amorphous Ga-Zn oxide (Ga:Zn = 1:1), O atom (bonded to 3 Ga; 2.94 Å from the defect) at interstitial H (charge +1; as a hydroxyl; nearest metals Zn at 2.3 Å, Ga at 2.6 Å, Ga at 2.6 Å, Zn at 2.6 Å and Zn at 2.7 Å) by LAK on r2SCAN geometries (remark: such values missed their lab check; a learned potential made the glass) → ¹⁷O C_Q 5.11 MHz
dissociation step [Ru(CH<sub>3</sub>N<sub>5</sub>)<sub>2</sub>(OH)<sub>2</sub>(H<sub>2</sub>O)<sub>2</sub>]⁺ = [Ru(CH<sub>2</sub>N<sub>5</sub>)(CH<sub>3</sub>N<sub>5</sub>)(OH)<sub>2</sub>(H<sub>2</sub>O)<sub>2</sub>] + H⁺ (aqueous), ligand, in any protonation state: 5-aminotetrazolate by PBE0-D3(BJ)/SMD//B3LYP-D4 with no outer waters and a literature proton hydration energy (remark: the same calculation in ωB97M-V/SMD missed its lab check; the method's mean absolute error on like measurements is 4.1 log units) → acid dissociation exponent at 25 °C 6.9
Cu_Ga defect near the interface between amorphous Al<sub>2</sub>O<sub>3</sub> and the amorphous InGaZnO<sub>4</sub> beneath it, 0.5 Å into the amorphous InGaZnO4 from interface 2, at a site bonded to 5 O, Fermi level at the VBM of amorphous InGaZnO4, against fcc Cu and α-Ga by HSE06 (remark: one site in one model; a hybrid's energy for a metal is a doubtful reference; not checked against measurements) → formation energy (q = 0) 3.79 eV, formation energy (q = -1) 5.10 eV, formation energy (q = -2) 8.26 eV
amorphous InGaZnO4 (cooled at 270 K/ps), In atom (neighbours O at 2.04, 2.07, 2.10, 2.19 and 2.45 Å; nearest metal Zn at 2.87 Å; 6.17 Å from the defect) at an O vacancy holding one H (charge 0; as H on metal; the missing O was bonded to 2 In and 1 Zn; nearest metals In at 2.0 Å, Zn at 2.1 Å, In at 2.6 Å, Ga at 3.2 Å and Ga at 3.3 Å) by r2SCAN (remark: not checked against measurements; a learned potential made the glass; it may ionize in a larger cell; this method's Ga and In couplings were 30 to 70% too small in two measured radicals; the isotropic part lacks core polarization; this form is never the stable one in HSE06) → ¹¹⁵In isotropic hyperfine coupling constant 219 MHz, A<sub>min</sub>(¹¹⁵In) (hyperfine principal value of smallest magnitude) 216 MHz, principal value of A(¹¹⁵In) with the second-largest magnitude 216 MHz, strongest principal hyperfine coupling to the indium-115 nucleus 224 MHz
CdF<sub>2</sub>(111) slab, ligand transfer F* + BCl3 → Cl* + BFCl2, which hands Cl to a top Cd atom (originally bonded to 7 F), 1.50 nm² cell by HSE06-D3(BJ)//r2SCAN+rVV10 (remark: not checked against measurements) → energy of the most strongly bound state found relative to the separated reactants -3.09 eV, reaction energy from the deepest bound state found to the separated products 1.64 eV
In-adatom-stabilized clean InN(0001)-(2×2) surface, neutral Sb atom on N's site, 1.30 nm² cell by r2SCAN+rVV10 (remark: this method missed its lab check; includes a rearrangement of the surface; its electronic state is in doubt) → E<sub>seg</sub>(6→2), negative = favourable -2.13 eV
Ir(111), with a quarter layer of O in fcc hollows (2×2), Cl atom (bonded to Mo; Cl-Mo 2.29 Å) of intact adsorbed MoCl5, coverage 0.98 per nm² by r2SCAN on r2SCAN+rVV10 geometries (remark: may be in another magnetic state; at best metastable, as a reacted form is lower; a bond of the surface opens) → Bader effective charge of chlorine in the ground state -0.45 e, Cl Bader charge (core-hole state, incl. hole charge) 0.06 e, Bader electrons gained by the adsorbate upon core-hole creation (overestimates the charge transfer) 0.93
the reaction SiCl2CH3* → SiClCH3* + Cl* on Co/Si-terminated CoSi2(110) by harmonic transition-state theory on RPBE//rev-vdW-DF2 → log₁₀ of the forward rate constant k<sub>f</sub> (s⁻¹) at 200 °C 9.7, log₁₀ of the forward rate constant k<sub>f</sub> (s⁻¹) at 300 °C 10.1, log₁₀ of the forward rate constant k<sub>f</sub> (s⁻¹) at 400 °C 10.4, log10 of the reverse rate coefficient in s⁻¹ per surface site at 300 °C, for unit coverages of the reacting species 10.4